Computed values

- BN4SbSi [R3]: DFT-PBEsol electron band mass 0.68 m_e
- CuO7S2 [P-1]: DFT-PBEsol (remark: doubtful) electron band mass 2.41 m_e
- scheelite CaO4W: DFT-r2SCAN electron band mass 3.37 m_e
- AsKN2 [Fd-3m]: r2SCAN+rVV10 electron band mass 0.25 m_e
- Cs2F6Pt [Fm-3m], lattice parameters set to Cs2NiF6 values: DFT-PBEsol electron band mass 2.47 m_e
- AgLa5S8 [I-4], +1.6% (100) biaxial strain: DFT-HSE06 electron band mass 0.73 m_e
- AgC2N3 [Pnma]: DFT-PBEsol (remark: doubtful) electron band mass 0.68 m_e
- ordered Sb2S0.5Se0.5Te2, atomically thin sheet, ε_xx = +2%, other strain components zero, x ∥ shortest lattice vector: DFT-r2SCAN electron band mass 0.13 m_e